DFT results

At the r2SCAN on r2SCAN+rVV10 geometries level, a surface W atom (bonded to 10 W, and to 2 O of the adsorbate; 0.1 Å above the adsorbate-free surface's top heavy atom) beside reacted H2O2 (split into 2 × OH (on W)) on adsorbate-free W(110) (areal coverage of 0.88 per square nanometer) (remark: other products may be lower) shows a Bader charge of W (ground state) of 0.34 e and a Bader charge of W (with the core hole, counting its charge) of -0.18 e.